Calculated properties

rev-vdW-DF2 predicts that Cl atom adsorbed on the Al-terminated Ni<sub>2</sub>Al<sub>3</sub>(10-11) surface has a shortest bond from adsorbate Cl to surface Al of 2.42 Å.
rev-vdW-DF2 gives Al(CH<sub>3</sub>)<sub>2</sub>Cl on Al-terminated RuAl(100) with 2.5 acac nm⁻² preadsorbed (1.61 nm² cell, acac: acetylacetonate) a shortest bond from adsorbate Cl to surface Al of 2.50 Å, a Al-C bond length within the adsorbate of 1.97 Å and a Al-Cl bond length within the adsorbate of 2.33 Å.